{"compound": "Fe3CrTa2", "space_group": "R-3m, #166", "system": "neutral antisite iron on the chromium sublattice (Fe_Cr), 24-site supercell, all Δμ = 0 relative to the elemental phases", "method": "PET-OMat-S (machine-learned potential)", "formation energy [eV]": -0.01}
{"compound": "AlNbHf2", "space_group": "Cmcm, #63", "system": "neutral hydrogen at an interstitial site (H_i), 32-site supercell, all Δμ = 0 relative to the elemental phases", "method": "PET-MAD-S 1.6 (machine-learned potential)", "formation energy [eV]": -0.15}
{"compound": "Al6CuPdBa2", "space_group": "R-3m, #166", "system": "neutral antisite aluminum on the copper sublattice (Al_Cu), 40-site supercell, all Δμ = 0 relative to the elemental phases", "method": "MACE-MPA-0 (machine-learned potential)", "formation energy [eV]": 0.02}
{"compound": "Zn9Mg2Ca", "space_group": "C2/m, #12", "system": "neutral zinc vacancy (V_Zn) (site 2 of 3), 36-site supercell, all Δμ = 0 relative to the elemental phases", "method": "BEEF-vdW", "remark": "doubtful: it includes the strain energy of another functional's geometry", "formation energy [eV]": 0.17}
{"compound": "CoFe3", "space_group": "P4/nmm, #129", "system": "neutral iron vacancy (V_Fe) (site 2 of 3), cobalt-rich, 32 atoms/cell", "method": "r2SCAN+rVV10", "remark": "doubtful: it includes the strain energy of another functional's geometry", "formation energy [eV]": 2.65}
{"compound": "GaNi2AgF8", "space_group": "Cmmm, #65", "system": "neutral nickel vacancy (V_Ni), 24-site supercell, all Δμ = 0 relative to the elemental phases", "method": "r2SCAN+rVV10", "remark": "doubtful: it includes the strain energy of another functional's geometry", "formation energy [eV]": 3.35}
{"compound": "MgB2F8", "space_group": "C2/m, #12", "system": "neutral fluorine vacancy (V_F) (site 1 of 3), 33-site supercell, all Δμ = 0 relative to the elemental phases", "method": "rVV10", "formation energy [eV]": 6.50}
{"compound": "CuPt5P", "space_group": "P4/mmm, #123", "system": "neutral nitrogen at an interstitial site (N_i), 28-site supercell, all Δμ = 0 relative to the elemental phases", "method": "HSE06 hybrid DFT", "remark": "doubtful: it includes the strain energy of another functional's geometry", "formation energy [eV]": 2.23}